Co2N (space group Pnnm) (+1.6% biaxial strain in the (001) plane) was studied in PET-OMAD-S (machine-learned potential) (remark: without LO-TO splitting), where its highest phonon wavenumber at q = 0 (without LO–TO splitting) equals 617 cm^-1.

Within PBEsol, HfZr2Cu (space group P4/mmm, tetragonal) (+0.8% equibiaxial strain in (001)) is found to have a minimum optical phonon frequency ω_min at the Γ point (imaginary modes negative) of 94.70 cm^-1.

ZnO was studied in DD-RSH-CAM, where its calculated bandgap equals 4.0 eV. Experimentally, it has a band gap of 3.44 eV.

Within SevenNet-l3i5 (machine-learned potential), SrCo3O4 (space group P4/mmm) is found to have a polycrystalline shear modulus in the Voigt-Reuss-Hill approximation of 28.13 GPa, a polycrystalline Young's modulus (Hill) of 76.75 GPa, an elastic tensor component C11 of 266.3 GPa, an elastic tensor component C12 of 139.4 GPa, an elastic tensor component C13 of 27.33 GPa and an elastic tensor component C33 of 94.50 GPa.

Ag2HgSiSTe3 (space group Cm) was studied in r²SCAN, where its volume equals 29 Å^3/atom.

Cd2YAsO6 (space group R3) was studied in LDA, where its volume equals 12 Å^3/atom.

Within r²SCAN, Mg2LaAs2 (space group P-3m1, trigonal) is found to have an incompressibility of 67 GPa.

Ce2NBi (space group P4/nmm, tetragonal) was studied in HSE06, where its net spin moment equals 0.5 μB per atom.

Within PBEsol, SnPb3STeSe2 (space group Pmm2, orthorhombic) (+2% [100] uniaxial strain) (remark: without LO-TO splitting) is found to have a highest phonon wavenumber at q = 0 (without LO–TO splitting) of 177 cm^-1.

Within MACE-MPA-0 (machine-learned potential), Au2PdZn (space group P4/mmm, tetragonal) is found to have a volume of 16 Å^3/atom.

Rb2MnGeS4 (space group I-42m, tetragonal) was studied in PBEsol (remark: doubtful), where its hole conductivity effective mass (directional harmonic mean) equals 1.593 mₑ.

Within HSE06+D3(BJ), 1T-HfSe2 (space group P-3m1) (remark: without LO-TO splitting) is found to have a highest phonon wavenumber at q = 0 (without LO–TO splitting) of 235 cm^-1.

Within HSE06, SrSnO3 (space group R-3c) is found to have a calculated bandgap of 3.5 eV. Experimentally, SrSnO3 (Pnma) has a band gap of 3.93 eV.

Within LDA, ZrSnTe4 (space group I-4, tetragonal) is found to have a calculated bandgap of 0.3 eV.

HfMoCN (space group Pmn21) was studied in HSE06, where its calculated bandgap equals 0.0 eV.

RbAuS2 (space group Pmmm, orthorhombic) was studied in BLYP, where its calculated direct band gap equals 1.027 eV.